First-principles data

Cd4Al3GaAs4S4 (No. 160) was studied in DFT-PBEsol, where its bulk modulus B0 equals 66 GPa.

Within PET-OMAD-S (machine-learned potential), BaSrPt2Ga2 (No. 164) is found to have a bulk modulus B0 of 59 GPa.

Ti2Nb2C3 (No. 12) was studied in PET-OMat-S (machine-learned potential), where its bulk modulus B0 equals 212 GPa.

Within DFT-r2SCAN, Al2GeTe (No. 122) is found to have a bulk modulus B0 of 56 GPa.

TiV5S6 (No. 162) was studied in PET-OMat-S (machine-learned potential), where its bulk modulus B0 equals 153 GPa.

ZnCN2 (No. 166) was studied in PET-MAD-S 1.6+D3(BJ) (machine-learned potential), where its bulk modulus B0 equals 122 GPa.

NbRhAl2 (No. 123) was studied in DFT-PBEsol, where its bulk modulus B0 equals 176 GPa.

Hf2NbIr9 (No. 164) was studied in DFT-HSE06, where its bulk modulus B0 equals 325 GPa.

Within DFT-PBEsol, BaHAt (No. 129) is found to have a bulk modulus B0 of 27 GPa.

Within DFT-PBEsol, Ta3Cu2Al3 (No. 156) is found to have a bulk modulus B0 of 135 GPa.

MgHfZr3N5 (No. 8) was studied in MACE-MPA-0 (machine-learned potential), where its bulk modulus B0 equals 220 GPa.

Within MACE-MPA-0 (machine-learned potential), V7Pt (I4/mmm) is found to have a bulk modulus B0 of 212 GPa.

Pt5Cu (No. 12) was studied in MEAM (force field), where its bulk modulus B0 equals 253 GPa.

Ba2CaAg2S4 (C2/m) was studied in DFT-PBEsol, where its bulk modulus B0 equals 56 GPa.

Au8Cu6InGa (No. 65) was studied in SevenNet-l3i5 (machine-learned potential) (remark: doubtful: it relaxed to a cell whose proportions differ from the given one's by over 8%), where its bulk modulus B0 equals 124 GPa.

Within rVV10, InGa3TeSe3 (Cm) is found to have a bulk modulus B0 of 27 GPa.

Within DFT-PBEsol, Ti4InC2P (No. 187) is found to have a bulk modulus B0 of 160 GPa.

V4GeSiN2 (P-6m2) was studied in PET-OMat-S (machine-learned potential), where its bulk modulus B0 equals 189 GPa.

Within DFT-PBEsol, Hf2TiSiGe (No. 26) is found to have a bulk modulus B0 of 149 GPa.

Rb2GeClI2Br (No. 71) was studied in PET-MAD-S 1.6 (machine-learned potential), where its bulk modulus B0 equals 17 GPa.

MgCdZnSe2S (No. 5) was studied in DFT-PBEsol, where its bulk modulus B0 equals 58 GPa.

Within DFT-PBEsol, Pt4Cu3Al3 (No. 156) is found to have a bulk modulus B0 of 169 GPa.

Within DFT-PBEsol, K6H4ClF (C2/m) is found to have a bulk modulus B0 of 16 GPa.

Within PET-MAD-S 1.6 (machine-learned potential), Sr5CaZn6 (Cmmm) is found to have a bulk modulus B0 of 30 GPa.

Within SevenNet-0 (machine-learned potential), La2Y2SnGeO (No. 63) is found to have a bulk modulus B0 of 67 GPa.

Within DFT-r2SCAN, RhCo (No. 141) (remark: doubtful) is found to have a bulk modulus B0 of 222 GPa.

NiSi2 (Fm-3m) was studied in MACE-MPA-0 (machine-learned potential), where its bulk modulus B0 equals 164 GPa.

Within DFT-PBEsol, TiSiO4 (No. 216) is found to have a bulk modulus B0 of 117 GPa.

Within DFT-r2SCAN, NiAs-type MgTe (No. 194) is found to have a bulk modulus B0 of 50 GPa.

Within MACE-MPA-0 (machine-learned potential), Ba4SrCaO6 (C2/m) is found to have a bulk modulus B0 of 70 GPa.

Within SevenNet-l3i5+D3(BJ) (machine-learned potential), RbK3Ga4H4 (Pm) is found to have a bulk modulus B0 of 32 GPa.

Within PET-OMAD-S (machine-learned potential), MgAuCu2 (I4/mmm) is found to have a bulk modulus B0 of 117 GPa.